Simulation summary

| Formula | Symmetry | Case | Functional | Remark | Result |
|---|---|---|---|---|---|
| KZr2BO2 | P-3m1 | - | r2SCAN | - | shear modulus 70 GPa; Young's modulus 177 GPa |
| CuMgHgAlTe4 | I-4 | (101) surface | r2SCAN | - | surface energy 0.34 J/m² |
| Sr3LaAl8 | Pmma | N_i defect | BEEF-vdW | in a cell of 24 atoms | binding energy of one added N atom 1.41 eV; volume that one added N atom takes up 10.9 Å³ |
| CrZr15O6N18 | R3 | - | r2SCAN | - | volume 12.9 Å³ per atom |
| KNi3SbO6 | C2/m | - | r2SCAN+U | - | bulk modulus 112 GPa |
| Lu2O2(CO3) | C2/c | - | r2SCAN | - | density 7.99 g/cm³; energy above competing phases -44 meV/atom; cohesive energy 6.85 eV/atom |
| MoTeSe | P-6m2 | (10-13) facet | r2SCAN+rVV10 | may be polar | surface energy 0.95 J/m² |
| GdLu6AlMo12O48 | P1 | - | r2SCAN | the magnetic order is undecided | largest atomic moment 6.85 μB; magnetisation 0.06 T; lead of parallel spins over the best other order 0.0 meV per magnetic atom |
| Ti3PtC2 | P63/mmc | - | r2SCAN | - | formation energy -0.96 eV per atom |
| Ba3Cu3Sc3InO12 | I222 | - | r2SCAN+U | the magnetic order is undecided | largest atomic moment 0.62 μB; magnetisation 0.12 T; lead of parallel spins over the best other order 0.0 meV per magnetic atom |
| CaNi35Zn22Ge6 | Cmmm | - | r2SCAN | - | shear modulus 54 GPa; Young's modulus 145 GPa |
| NiZn3 | I4/mmm | (213) facet, spin-restricted | r2SCAN | - | surface energy 1.37 J/m² |